DFT results

## Cs2RbWO3F3 in R3
PBEsol results
elastic Debye temperature: 202.6 K